{"compound": "orthorhombic Hf0.5Zr0.5O2(100) on amorphous SiO2", "system": "Zr atom (bonded to 1 H at 2.02 Å and 6 O at 2.15 to 2.33 Å; bonded to the added H; 1.5 Å into the orthorhombic Hf0.5Zr0.5O2 from the interface) at an O vacancy with added H (charge 0; spin moment 1 μB; 0.7 Å into the orthorhombic Hf0.5Zr0.5O2 from the interface) in a stack", "method": "PBEsol ΔSCF on HSE06 geometries", "remark": "atoms' shifts narrowly missed their lab check; one small model of the interface; the alloy is an ordered stand-in; the mean of any spin-split line", "core-level Zr 3d binding-energy shift (relative to the same atom without the defect) [eV]": -1.04}
{"compound": "monoclinic zirconia", "system": "scandium incorporated on the zirconium sublattice neighboring the oxygen vacancy, charge -1, on the O site with 4 Zr at 2.15 to 2.27 Å, atom: Zr with 6 O at 2.07 to 2.23 Å, 2.2 Å from the defect", "method": "HSE06 ΔSCF on r2SCAN geometries", "remark": "such values missed their lab check, which had only other elements", "core-level Zr 3d binding-energy shift (relative to the perfect crystal) [eV]": -1.33}